Simulation summary

Q: What does transition-state theory on r²SCAN+rVV10 give for the reaction O-Zr(NEtMe)3* + N2H4 → O-Zr(NEtMe)2(NHNH2)* + HNEtMe (co-reactant's ligand exchange; following O-H* + Zr(NEtMe)4 → O-Zr(NEtMe)3* + HNEtMe; the grafted Zr is bonded to one O and one OH of the surface) on SiO2(101) (α-cristobalite, 4.9 single silanols/nm²) (1.63 nm² cell) (remark: this method missed its lab check on barriers; a barrierless path may exist; a higher saddle may lie on the way; a lower path may exist)?
A: The log10 of the rate constant (s⁻¹) for reaction from the adsorbed state at 100 °C is 4.0, the log10 of the rate constant (s⁻¹) for reaction from the adsorbed state at 200 °C is 5.7, the log10 of the rate constant (s⁻¹) for reaction from the adsorbed state at 300 °C is 6.9 and the log10 of the rate constant (s⁻¹) for reaction from the adsorbed state at 400 °C is 7.7.

Q: What does DFT-r2SCAN give for O diffusion along the coincidence interface of Rh(111) with N-terminated wurtzite AlN(000-1) (matched at 4:3 surface cells, rotated by 30°, AlN strained by -0.1% and -0.1%) (remark: this method missed its lab check; an idealized interface; metastable, as the host can rebuild around the defect)?
A: The O interstitial migration barrier along [-101] is 1.00 eV and the O interstitial migration barrier along [1-21] is 1.00 eV.

Task: estimate the DFT-HSE06 result for N vacancy near the amorphous Al2O3/amorphous Si3N4 interface (1.2 Å into the amorphous Si3N4 from interface 2, at a site bonded to 3 Si) (remark: one site in one model; shallow levels aren't counted; the defect moves or rebonds away from this site).
Answer: q(E_F = E_VBM), a-Si3N4 1 e and defect charge state with the Fermi level at the conduction band edge of amorphous Si3N4 -1 e

Q: What does LAK on r²SCAN geometries give for a Zn atom (bonded to 4 O; 3.34 Å from the defect) at an O vacancy with one H 3.6 Å away (charge -1; as H on metal; the missing O was bonded to 1 In, 2 Ga and 1 Zn; the metals nearest to the vacant site are Ga at 1.3 Å, In at 1.7 Å, Zn at 2.7 Å, Ga at 3.1 Å and Zn at 3.3 Å) in amorphous indium gallium zinc oxide with an atomic ratio of In:Ga:Zn = 2:1:3 (remark: such values missed their lab check; a learned potential made the glass; metals trap two of the electrons, and in HSE06 such forms are almost never as stable as charge +1)?
A: The C_Q(⁶⁷Zn) is 16.3 MHz.